BaSrCeBiO6 (P-1, no. 2) by r²SCAN => E_form -2.7 eV per atom
YCu2Sb2 (yttrium copper antimonide) (P4/nmm, no. 129), (103) surface plane by r²SCAN => surface energy per unit area 0.3 J/m2
Tl2Te5 (thallium telluride) (C2/m, no. 12) by HSE06 => computed electronic band gap 0.1 eV
In2O(PO4) (P-1, no. 2) by the study of doping limits (r²SCAN, against HSE06's band edges) => n-type pinning energy below the CBM -0.09 eV, p-type doping limit above the VBM 1.09 eV, lesser of the p-type doping limit above E_V and the n-type doping limit below E_C -0.09 eV
K7Ca8Bi8MgCl48 (P1, no. 1) by HSEsol (remark: the magnetic order is undecided) => highest magnetic moment on any atom 0.29 μ_B, saturation magnetisation μ_0M_s 0.01 T
NaSr2Ge3O8(OH) (P-1, no. 2), (100) surface plane by r²SCAN => IP 7.4 eV
scheelite scandium orthovanadate by r²SCAN => mass density 4.25 g/cm³, energy above the convex hull of competing phases 24 meV atom⁻¹, energy of cohesion 6.46 eV per atom; vs experiment: ScVO4 (I41/amd): density 3600 kg/m³
ordered Cd0.75Zn0.25Te (R3m, no. 160) by HSE06 => computed electronic band gap 1.6 eV
Mg2ZnP2 (magnesium zinc phosphide) (P3m1, no. 156) by HSE06 => computed electronic band gap 1.6 eV
La-Ir compound LaIr5 (P6/mmm, no. 191) by PBEsol => E_form -0.2 eV per atom
CuMnVO4 (copper manganese vanadium oxide) (Cmcm, no. 63) by r²SCAN+U+rVV10 => rigidity modulus 44 GPa, tensile modulus 118 GPa
Ag2CdGeS4 (Pna2_1, no. 33) by the study of doping limits (r²SCAN, against HSE06's band edges) => n-type pinning energy below the CBM 0.39 eV, p-type doping limit above the VBM 0.40 eV